DFT results

Crystal; Space group; System; Theory; Remark; Electron effective mass [m_0]; lab value
rhombohedral Cd2Mg5S7; R3m, No. 160; -; r2SCAN; -; 0.26; -
trigonal PtTl2F6; P-3m1, No. 164; -; BEEF-vdW; -; 2.17; -
monoclinic C6H2F4O2; P2_1/c, No. 14; +3% (010) biaxial strain; MS1; -; 0.62; -
baddeleyite (zirconia); -; [010]–[100] shear strain: +1.5%; HSE06; -; 1.57; -
MgPb2SnTe3S; Pm; -; r2SCAN; doubtful; 0.28; -
hexagonal CaCdOS; P6_3mc, No. 186; uniaxial strain ∥ [0001]: +1.5%; LDA; -; 0.25; -
triclinic C9H3BCl4F2N2; P-1, No. 2; external pressure of 1.5 GPa; LDA; -; 2.65; -
hexagonal tungsten disulfide; P-6m2, No. 187; -0.75% (0001) biaxial strain; HSE06+D3; -; 0.51; -
trigonal CaK2Se2; P-3m1, No. 164; -; HSE06; -; 0.27; -
monoclinic C4H6N2Se3; P2_1/c, No. 14; -; r2SCAN+D3(BJ); doubtful: two programs disagree under rVV10; 2.29; -
tellurite (tellurium dioxide); -; external pressure of 4 GPa; vdW-DF2; -; 0.60; -
trigonal Cd2Mg4S5Se; P3m1, No. 156; [11-20]–[0001] shear strain: +3%; HSE06; -; 0.26; -
CaPb4Te5; I4/m; -; r2SCAN; -; 0.22; -
monoclinic PbTiP2O8; C2/m, No. 12; in the unit cell of CaTiP2O8; r2SCAN; doubtful; 2.14; -
monoclinic TlInCl6; C2, No. 5; biaxially strained by -3.6% in the (001) plane, cell otherwise fixed; mBEEF; -; 1.07; -
N-niobium pentoxide; C2/m, No. 12; +1.5% (100) biaxial strain; HSE06; -; 0.66; Nb2O5 (α): electron mass = 4 m_e (oxygen-deficient, n-type, Seebeck effect)
monoclinic NaAl2S3I; Cm, No. 8; -; TASK; -; 0.57; -
orthorhombic Mg3TeSe2; Immm, No. 71; -; WC; doubtful; 0.25; -
Ca2Ti2SnO8; C2/m; +3% uniaxial strain along [001], other dimensions held; PBEsol; doubtful; 2.08; -
orthorhombic MgHg3Se3Te; Amm2, No. 38; -; HSEsol; -; 0.04; -
cubic Ba4Al6O12Te; I-43m, No. 217; in the unit cell of Sr4Al6O12Te; mBJ; -; 0.47; -
SnPbCd2Br4I4; P-1; +2.25% biaxial strain in the (100) plane; r2SCAN+rVV10; -; 0.38; -
cubic tin disulfide; Fd-3m, No. 227; external pressure of 3 GPa; LDA; -; 0.38; -
trigonal NaCaSbCl6; P312, No. 149; -; HLE17; -; 1.95; -